DFT results

gas-phase DEA reaction CH₂SiH₃ + e⁻ → SiH₃CH + H⁻, parent molecule: silylmethyl radical by B2GP-PLYP-D3(BJ)//ωB97X-D3(BJ) (remark: not checked against measurements) → thermochemical threshold Eth(0 K) 3.85 eV
gas-phase dissociative ionization e⁻ + SiMe2(SMe) → SiMe(SMe)⁺ + CH3 + 2 e⁻ by CCSD(T)//ωB97X-D3(BJ) (remark: not checked against measurements) → thermochemical threshold Eth(0 K) 10.12 eV
the gas-phase dissociative electron attachment e⁻ + Se(OEt) → Se⁻ + OEt by B2GP-PLYP-D3(BJ)//ωB97X-D3(BJ) (remark: not checked against measurements; a structure keeps a stray imaginary mode) → thermochemical threshold Eth(0 K) 0.45 eV
gas-phase ion-pair formation e⁻ + YCl2(OMe) → YCl(OMe)⁺ + Cl⁻ + e⁻ by r2SCAN-D4//ωB97X-D3(BJ) (remark: not checked against measurements) → thermochemical threshold Eth(0 K) 7.65 eV
the gas-phase dissociative electron attachment e⁻ + InEtCl2 → InEtCl⁻ + Cl by B2GP-PLYP-D3(BJ)//ωB97X-D3(BJ) (remark: not checked against measurements) → thermochemical threshold Eth(0 K) 1.81 eV
non-resonant production of the fragment ion pair La⁺ + NH₂⁻ by electron impact on gaseous La(NH₂) by CCSD(T)//ωB97X-D3(BJ) (remark: not checked against measurements; an atom's spin-orbit lowering may be too small) → thermochemical threshold Eth(0 K) 9.03 eV
gas-phase dissociative ionization e⁻ + SiMe2(NH2) → SiMe2⁺ + NH2 + 2 e⁻ by CCSD(T)//ωB97X-D3(BJ) (remark: not checked against measurements) → thermochemical threshold Eth(0 K) 11.24 eV
gas-phase dissociative ionization e⁻ + VMe4 → VMe3 + CH3⁺ + 2 e⁻ by B2GP-PLYP-D3(BJ)//ωB97X-D3(BJ) (remark: not checked against measurements) → thermochemical threshold Eth(0 K) 12.12 eV
gas-phase electron-impact dissociative ionization GaH(AsH₃) + e⁻ → AsH₃⁺ + GaH + 2e⁻ by r2SCAN-D4//ωB97X-D3(BJ) (remark: not checked against measurements) → thermochemical threshold Eth(0 K) 9.96 eV
dissociative attachment of a free electron to SbClBr₂ (gas phase, products SbClBr⁻ and Br) by PBE0-D3(BJ)//ωB97X-D3(BJ) (remark: not checked against measurements; a ground state's spin is unsure) → thermochemical threshold Eth(0 K) 0.89 eV
gas-phase dissociative ionization e⁻ + Mo(NtBu)(NH2)2 → Mo(NH2)2 + NtBu⁺ (rearranged) + 2 e⁻ by B2GP-PLYP-D3(BJ)//ωB97X-D3(BJ) (remark: not checked against measurements; a ground state's spin is unsure) → thermochemical threshold Eth(0 K) 10.99 eV
gas-phase fragmentation of SnCl₃(OSiH₃) into separated SiH₃O⁺ (isomerized) and SnCl₃⁻ ions by inelastic electron scattering by PBE0-D3(BJ)//ωB97X-D3(BJ) (remark: not checked against measurements) → thermochemical threshold Eth(0 K) 5.89 eV